r²SCAN+rVV10 predicts that the band of the O-H stretch of OH bonded to Ga and In (one mode per cell) at the reacting site after the step O-H* + O-AlCl2* → (O)2AlCl* + HCl (earlier: AlCl3 monomer binds at O-H and loses Cl as HCl) on OH-terminated amorphous InGaZnO<sub>4</sub> (6.9 OH nm⁻²) (cell area 1.2 nm²) (remark: such values missed their lab check in r2SCAN+rVV10; one small patch, and a learned potential made the glass; other bonds also changed, which the equation doesn't show; the product may have lower forms) has an ω<sub>harm</sub> of 3805 1/cm, an anharmonic frequency (Morse estimate) of 3618 1/cm and a harmonic vibrational frequency upon H-to-D isotopic substitution of 2771 1/cm. RPBE on rescaled r²SCAN geometries predicts that a suspended (111)-oriented film, 2.97 nm in thickness, of cubic tantalum carbide (TaC) [Fm-3m] (23-layer slab, Ta-terminated on both sides) (remark: this method missed its lab check on elements' work functions) has a work function of 4.61 eV.